Simulation summary

HSE12 run on CaPb2Te3 [Immm, no. 71], (010) surface, 9.6 Å film finished: E_vac − E_VBM = 4.93 eV
DFT-HSE06 run on Ga4BNP4 [Cm, no. 8], (010) surface, 3.6 Å film finished: E_vac − E_VBM = 6.03 eV
LAK run on Bi2Sb2S3Te3, neutral sulfur vacancy defect (Vac_S) (next to 1 Bi and 2 Sb) in a sheet, 20-atom cell finished: E_vac − E_VBM = 4.69 eV
r2SCAN+rVV10 run on Sr2MnO3Cl [P4/nmm, no. 129], (100) surface, 7.7 Å film finished: E_vac − E_VBM = 3.75 eV
r2SCAN+D4 run on In2Ga3AsSb4 [Imm2, no. 44], (010) surface, 4.4 Å film finished: E_vac − E_VBM = 4.89 eV
HSE12+SOC run on KIrS2 [P-3m1], (11-20) surface, 7.3 Å film finished: E_vac − E_VBM = 4.13 eV
HISS run on rubidium nickel tribromide [P6_3/mmc, no. 194], (10-10) surface, 12.5 Å film (remark: not the ground state) finished: E_vac − E_VBM = 6.67 eV
DFT-PBEsol run on CBiO3, two-dimensional crystal finished: E_vac − E_VBM = 5.44 eV
HISS run on Cd4SSe2Te [I-42m, no. 121], (100) surface, 6.1 Å film finished: E_vac − E_VBM = 6.83 eV
DFT-r2SCAN run on Rb2PdSe2 [Immm, no. 71], (100) surface, 7.6 Å film finished: E_vac − E_VBM = 2.84 eV
HISS run on CaCO3-IIIb [P-1], (100) surface, 8.7 Å film finished: E_vac − E_VBM = 7.61 eV
DFT-HSE06 run on CsAsF4 [C2], (100) surface, 15.2 Å film finished: E_vac − E_VBM = 7.69 eV
HISS run on Li2O [P42/mnm], (001) surface, 18.4 Å film finished: E_vac − E_VBM = 6.39 eV
DFT-HSE06 run on calcium peroxide [Pna2_1, no. 33], (010) surface, 7.2 Å film finished: E_vac − E_VBM = 5.15 eV
WC run on Sr2CaIn2As4 [C2/m, no. 12], (110) surface, 8.1 Å film finished: E_vac − E_VBM = 4.07 eV
optPBE-vdW run on Na2TlAs [P2_1/m, no. 11], (010) surface, 11.3 Å film finished: E_vac − E_VBM = 3.62 eV